Calculated properties

Ti on the vanadium site (Ti_{V}) (site 1 of 2) in orthorhombic barium metavanadate (space group #21) (1 out of 6) was studied in LDA+U, where its theoretical gap between filled and empty levels equals 0.354 eV. Si on the As site (Si_{As}) (site 2 of 3) in monoclinic ordered InP₀.₂As₀.₆Sb₀.₂ (space group #5) (1 out of 9) was studied in DFT-LDA, where its theoretical gap between filled and empty levels equals 0.000 eV.